{"compound": "Zr3SiO8", "space_group": "Amm2, No. 38", "method": "PBEsol", "remark": "doubtful", "harmonic average of the effective mass of holes over crystal directions [m₀]": 2.453}
{"compound": "InI", "space_group": "Cmcm, No. 63", "system": "uniaxial strain ∥ [010]: +0.8%", "method": "rev-vdW-DF2", "remark": "doubtful", "harmonic average of the effective mass of holes over crystal directions [m₀]": 0.277}
{"compound": "SiO2", "space_group": "P1, No. 1", "system": "(001)-plane biaxial strain: -1%", "method": "PBEsol", "remark": "doubtful", "harmonic average of the effective mass of holes over crystal directions [m₀]": 4.956}
{"compound": "AuI", "system": "ultrathin sheet", "method": "LDA", "harmonic average of the effective mass of holes over crystal directions [m₀]": 0.415}
{"compound": "10H-SiC", "space_group": "P3m1, No. 156", "system": "uniaxial strain ∥ [1-100]: +2%", "observed": "unstrained SiC (phase not stated): hole mass = 1 m_e (mean value)", "method": "r²SCAN", "harmonic average of the effective mass of holes over crystal directions [m₀]": 0.613, "E_strained − E_unstrained [meV per atom]": 6.261, "uniaxial stress σ (positive in tension) [GPa]": 9.743}
{"compound": "Ga2Al2AsP3", "space_group": "Fmm2, No. 42", "system": "uniaxial strain ∥ [010]: -1%", "method": "PBEsol+D3(BJ)", "harmonic average of the effective mass of holes over crystal directions [m₀]": 0.239}
{"compound": "As2FeGaO6", "space_group": "R3, No. 146", "method": "PBEsol", "remark": "doubtful", "harmonic average of the effective mass of holes over crystal directions [m₀]": 1.336}
{"compound": "AlBN2", "space_group": "P-6m2, No. 187", "system": "0.5 GPa", "method": "PBE+D3", "remark": "doubtful", "harmonic average of the effective mass of holes over crystal directions [m₀]": 1.926}
{"compound": "scheelite-type NaReO4", "system": "(001)-plane biaxial strain: +2.4%", "method": "r2SCAN+rVV10", "remark": "doubtful", "harmonic average of the effective mass of holes over crystal directions [m₀]": 3.324}
{"compound": "AlIn2N3", "space_group": "P-3m1, No. 164", "method": "r²SCAN", "remark": "doubtful", "harmonic average of the effective mass of holes over crystal directions [m₀]": 0.686}
{"compound": "In3Ga2AlN6", "space_group": "Cm, No. 8", "system": "uniaxial strain ∥ [001]: -1%", "method": "LDA", "harmonic average of the effective mass of holes over crystal directions [m₀]": 0.276}
{"compound": "tetragonal BiOBr", "space_group": "P4/nmm, No. 129", "system": "uniaxial strain ∥ [100]: +0.75%", "method": "optB88-vdW", "remark": "doubtful", "harmonic average of the effective mass of holes over crystal directions [m₀]": 1.219}